{"compound": "LaNiPdAs2", "space_group": "I-4m2, no. 119", "method": "PBEsol", "a-axis lattice constant [Å]": 4.198, "length of lattice vector c [Å]": 10.18, "crystal density [g/cc]": 8.403, "mean nearest-neighbour distance [Å]": 2.604, "distance from palladium to the closest atom in its first coordination shell [Å]": 2.447, "longest center-to-vertex distance in the Pd coordination polyhedron [Å]": 2.447}
{"compound": "CaCo2SiGe", "space_group": "I4mm, no. 107", "method": "PBEsol", "ΔH_f [eV/atom]": -0.60}